DFT results

[r2SCAN+rVV10] Ag2HgOBr2 (Cmc21, No. 36): enthalpy of formation = -0.39 eV/atom
[PBE] BaSn3 (Pm-3m): enthalpy of formation = -0.39 eV/atom [lab value: BaSn3 (P63/mmc): formation enthalpy -46.5 kcal/mol (298 K)]
[r2SCAN+rVV10] silver subfluoride (Ag2F): enthalpy of formation = -0.86 eV/atom [lab value: formation enthalpy -211 kJ/mol (298.15 K)]
[r2SCAN] Hf (P6/mmm, No. 191): enthalpy of formation = 0.03 eV/atom
[r2SCAN] LaPt3 (Pm-3m, No. 221): enthalpy of formation = -0.88 eV/atom
[r2SCAN] BaNiGa (Pnma, No. 62): enthalpy of formation = -0.38 eV/atom
[r2SCAN+rVV10] AlVO4 (R32, No. 155): enthalpy of formation = -2.77 eV/atom
[r2SCAN+rVV10] Cs2BeO2 (P21/c, No. 14): enthalpy of formation = -2.01 eV/atom